Simulation summary

C₁₀H₈F₂O₂ [P1̄, No. 2] by r2SCAN+rVV10 shifted to the HSE06 gap → photon energy hν at the 1 per micron onset of direct absorption 6.15 eV, computed optical absorption onset relative to Eg 0.03 eV, photon energy hν at the 10 per micron onset of direct absorption 6.70 eV, 589 nm absorption coefficient due to k-conserving transitions 0.00 per μm, maximum theoretical PV efficiency for a 0.5-micrometer-thick absorber (direct absorption only) 0.0 %
MoFeMg₂O₆ [P1, No. 1] by r2SCAN+U → shear modulus μ 60.3 GPa, elastic modulus (E) 158 GPa, lateral contraction ratio ν 0.31, density 4.62 g/cm3, bulk modulus under hydrostatic loading 139 GPa, universal anisotropy index A^U 0.62
EuSrPBr [R3m, No. 160] by r2SCAN+rVV10 → average volume per atom 29.9 Å^3/atom
Ga₄NiCoSc₂ [Amm2, No. 38] by r2SCAN → optical dielectric constant (real part, 633 nm) -0.77, absorptive part ε2 of the complex permittivity for 633 nm light 19
La2Sc2Ge2O [I4/mmm] by r2SCAN → lightness (L*) 71, CIELAB a* (+ red, − green) 3, b* 3, CIE 1976 a,b chroma 4
FrZr2S4 [P2/m] by r2SCAN+rVV10 → Fermi-level density of states g(EF) in the presence of SOC 0.37 per eV per atom
Cu₂Fr₂F₇ [C2/m, No. 12] by r2SCAN → effective mass of holes at 9° to the a-axis 4.1 m₀, mh* (9° from c*) 5.4 m₀, hole mass along the b-axis 17 m₀
Ba2MgIn [Cmcm] by r2SCAN → g(EF) 0.62 per eV per atom
ZrHfCS [P6₃mc, No. 186] by r2SCAN → mean Bader atomic volume of hafnium 12.2 Å³, mean Bader atomic volume of zirconium 12.8 Å³, mean Bader atomic volume of carbon 14.7 Å³, mean Bader atomic volume of sulfur 21.0 Å³
Co₂FeHfB [P4/mmm, No. 123] by r2SCAN → formation energy per atom -0.23 eV/atom
SnMoV₄ [P4/mmm, No. 123] by r2SCAN → reflectance trough wavelength 400 nm, dip reflectance 53 %
GaZnAgPd [F4̄3m, No. 216] by r2SCAN (remark: metallic, and in good metals electrons carry most of the heat) → ratio of bulk modulus to shear modulus 4.56, longitudinal wave velocity 4.20 km s⁻¹, shear sound velocity 1.73 km s⁻¹, mean acoustic wave velocity 1.96 km s⁻¹, ΘD 237 K, minimum lattice thermal conductivity 0.70 W/(m K)